compound	symmetry	system	functional	result
InGaAlP₃	#44	+2% (001) biaxial strain	revPBE	volume 24 Å³ per atom
paratellurite (TeO₂)	-	+1.5% (100) biaxial strain	GGA-PBEsol	energy relative to the unstrained cell 1.303 meV/atom; mean in-plane stress, positive in tension 1.064 GPa
SnS₂	-	freestanding sheet, ε_biax = +4.5% in plane	rSCAN	ionization potential 7.3 eV
Al₈C₃Si₃	#8	-	PET-OMat-S (machine-learned potential)	energy of formation 0.2 eV per atom